DFT results

zincblende indium phosphide, -2.25% uniaxial deformation along [110], cell otherwise fixed; optB88-vdW; E<sub>strained</sub> − E<sub>unstrained</sub>: 4.578 meV atom⁻¹; tension-positive uniaxial stress: -2.490 GPa